Calculated properties

When a (10-10) film of Be3N2 (about 7 Å thick, with Zn for the outermost Be) is calculated with r²SCAN, the electron affinity is 2.53 eV.
When TaAu5 in C2/m is calculated with EAM (force field) (remark: doubtful: it relaxed to a cell whose proportions differ from the given one's by over 8%), the lowest optical phonon at the zone centre (negative if imaginary) is 17.41 cm⁻¹.
We ran r²SCAN on a (001)-oriented monoclinic Nb5GaSn2 surface in C2/c, #15 (11.5 Å thin film) and found that its mean distance to the nearest neighbour is 2.724 Å, its distance between the film's outermost nuclei is 10.09 Å and its shortest distance between two atoms is 2.610 Å.
When a (11-20)-oriented trigonal NiAgCu2Al6 surface in P3m1, #156 (8.3 Å thin film) is calculated with HSE, the computed band gap is 0.00 eV.
When CaGaI3 in C2/m is calculated with PET-OMAD-S (machine-learned potential), the bulk modulus is 10 GPa.
When a (100)-oriented tetragonal Pu2Ni2Sn surface in P4/mbm, #127 (10.6 Å thin film) is calculated with LDA (remark: not the ground state; doubtful: it includes the strain energy of another functional's geometry), the surface energy is 1.63 J/m2.
We ran r²SCAN on an Au_Zn center in hexagonal Sr2NiZn2P3 in P6_3/mmc, #194 (1 out of 12) (remark: doubtful: two programs disagree under PBEsol) and found that its net spin moment of the cell is 2.089 μB.
When an Os_Sb (q = 0) center in cubic NbOsSb in F-43m, #216 (24 atoms per supercell) is calculated with LAK, the net spin moment of the cell is 1.084 μB and the largest spin moment on one atom is 0.721 μB.
We ran r²SCAN on a neutral Te-on-Sb antisite in Na2ScSbTe4 in P2/m (32-atom cell) and found that its mean outward shift of the defect site's first shell of neighbours is 0.024 Å and its largest shift of a host atom is 0.065 Å.
When a Cr_W center in a sheet of WMoTe4 (1 out of 6) is calculated with PET-OMat-S (machine-learned potential), the substitution energy is -0.07 eV.
When O substituting for S (next to 1 In, 1 Mg and 2 Sc) in MgScInS4 in Imma (1 in 16) is calculated with GGA-PBEsol, the computed widest gap near the Fermi level is 0.634 eV and the computed gap between filled and empty levels is 0.634 eV.
We ran HSE on a V_Se (q = 0) center (site 3 of 4) in monoclinic MgPbSn4Se6 in P2/m, #10 (24 atoms per supercell) and found that its computed gap between filled and empty levels is 0.193 eV.